Calculated properties

rhombohedral NiRu [#166], using the NiCu cell parameters; GGA-PBE; D(E) averaged from about 0.2 eV below to about 0.2 eV above EF: 1.081 states/eV per atom; average electron speed at the Fermi level: 4.308 10⁵ m/s; maximum site-projected spin moment: 0.000 Bohr magnetons
Zn4GeSiO8 [P3m1]; HSE06@PBE; computed energy band gap: 3.8 eV